First-principles data

Calculations on HgGaSSe (space group R3m) with rev-vdW-DF2 yield a mean density of states in a window of roughly ±0.2 eV centred on E_F of 0.569 states/eV per atom. Calculations on 1T-PtSe2 (space group P-3m1) with LDA (VWN) yield a mean density of states in a window of roughly ±0.2 eV centred on E_F of 0.250 states/eV per atom. With DFT-LDA, we obtain for orthorhombic TiVGe₂Si₂ (space group F222) a mean density of states in a window of roughly ±0.2 eV centred on E_F of 0.355 states/eV per atom. Calculations on Al2Cu (space group I4/mmm) (at 6 GPa) with GGA-PBEsol yield a mean density of states in a window of roughly ±0.2 eV centred on E_F of 0.361 states/eV per atom. Calculations on FePtNi6 (space group Fm-3m) with GGA-PBEsol yield a mean density of states in a window of roughly ±0.2 eV centred on E_F of 1.147 states/eV per atom, an electron spin polarization in an energy window around E_F of -67.92 %, a G_VRH of 103.2 GPa, an E_VRH of 269.4 GPa, an elastic stiffness constant C11 of 315.1 GPa and an elastic stiffness constant C12 of 187.5 GPa. With DFT-LDA, we obtain for simple cubic antimony (remark: doubtful) a mean density of states in a window of roughly ±0.2 eV centred on E_F of 0.490 states/eV per atom. With PBE+SOC, we obtain for tetragonal ordered Si₀.₅Ge₀.₅ (space group I4̄m2) a mean density of states in a window of roughly ±0.2 eV centred on E_F of 0.372 states/eV per atom. With DFT-LDA, we obtain for an atomically thin sheet of iron(II) bromide (FeBr₂) a mean density of states in a window of roughly ±0.2 eV centred on E_F of 1.125 states/eV per atom, an electron spin polarization in an energy window around E_F of -100 % and a maximum local spin moment of 3.457 μB. Calculations on rhombohedral Th₂Sn₃Bi₃ (space group R3̄m) (+3% [0001] uniaxial strain) with r2SCAN meta-GGA (remark: doubtful) yield a mean density of states in a window of roughly ±0.2 eV centred on E_F of 0.630 states/eV per atom and a strain energy per atom of 4.710 meV per atom. Calculations on L10 TiGa (space group P4/mmm) with GGA-PBEsol yield a mean density of states in a window of roughly ±0.2 eV centred on E_F of 0.699 states/eV per atom and an average v_F of 4.253 10⁵ m/s. Calculations on rhombohedral MgCu₄O₅ (space group R3̄m) with GGA-PBE yield a mean density of states in a window of roughly ±0.2 eV centred on E_F of 0.645 states/eV per atom, an electron spin polarization in an energy window around E_F of -28.89 % and a maximum local spin moment of 0.395 μB. With GGA-PBEsol, we obtain for tetragonal Ti₂ZrSi₂ (space group I4/mmm) a mean density of states in a window of roughly ±0.2 eV centred on E_F of 0.700 states/eV per atom, an unscreened plasma energy averaged over polarisation directions of 3.730 eV, an ω_p (basal plane) of 4.198 eV, an unscreened plasma frequency along c of 2.548 eV, a bulk resistivity × MFP, directional mean of 13.57 10⁻¹⁶ Ω m² and an ab-plane ρ × λ of 10.65 10⁻¹⁶ Ω m². With GGA-PBE, we obtain for HfNbC2 (space group P4/mmm) a mean density of states in a window of roughly ±0.2 eV centred on E_F of 0.303 states/eV per atom, an average v_F of 6.949 10⁵ m/s, a G_VRH of 201.9 GPa, an E_VRH of 485.1 GPa, an elastic stiffness constant C11 of 524.3 GPa and an elastic stiffness constant C12 of 169.9 GPa. With GGA-PBE, we obtain for Sn3Si5 (space group P3m1) a mean density of states in a window of roughly ±0.2 eV centred on E_F of 0.229 states/eV per atom. With LAK, we obtain for TaZrN2 (space group P-6m2) a mean density of states in a window of roughly ±0.2 eV centred on E_F of 0.373 states/eV per atom. Calculations on Ru5Rh (space group P-6m2) with GGA-PBEsol yield a mean density of states in a window of roughly ±0.2 eV centred on E_F of 0.878 states/eV per atom.